Calculated properties

crystal & symmetry & system & method & remark & result \\
\hline
HfZrO$_{4}$ (HZO) & Pc, #7 & O self-interstitial, net spin 0 μB at charge +2 and 1 μB at charge +1, in a metastable form at charge +2 & HISS & a lower electronic state was found; one charge is never the lowest (negative U); the host also self-traps holes; such values missed their lab check & vertical excitation energy from the VBM to the defect level, initial charge state +2 5.74 eV \\
cubic yttrium oxide & Ia$\bar{3}$, #206 & Zr-on-Y substitution, on the Y site with 6 O neighbours at a mean 2.28 Å, net spin 1 μB at charge 0 and 0 μB at charge -1, in a metastable form at charge -1 & HSE06 & a lower electronic state was found; such energies were too low in their lab check & optical ionization energy (vertical) for electron detrapping from charge -1 1.31 eV \\
monoclinic hafnium oxide & - & complex formed by a Nb-on-Hf substitution and H at an interstitial site, net spin 1 μB at charge -1 and 2 μB at charge -2, in a metastable form at charge -1 & r2SCAN & the pair isn't bound at some charges; such energies were too low in their lab check & optical ionization energy (vertical) for electron detrapping from charge -2 1.50 eV \\
alpha-alumina & R$\bar{3}$c, #167 & Ni-on-Al substitution, net spin 2 μB at charge -1 and 1 μB at charge -2 & r2SCAN & such energies were too low in their lab check & optical ionization energy (vertical) for electron detrapping from charge -2 2.31 eV; vertical emission energy for radiative capture of a hole by the defect in charge state -2 4.84 eV \\
rutile (titanium dioxide) & - & Ni-on-Ti substitution, net spin 0 μB at charge 0 and 1 μB at charge -1 & DD-r²SCAN & the same atoms are lower as another defect; the spin is unsure; a lower electronic state was found; depends on the cell's size; the host also self-traps holes; such values missed their lab check & vertical excitation energy from the VBM to the defect level, initial charge state 0 1.58 eV \\
3C-SiC & F-43m & Rh on Si's site, net spin 1 μB at charge 0 and 2 μB at charge -1 & HSE06 & such energies were too low in their lab check & optical ionization energy (vertical) for electron detrapping from charge -1 0.34 eV; vertical emission energy for radiative capture of a hole by the defect in charge state -1 1.88 eV \\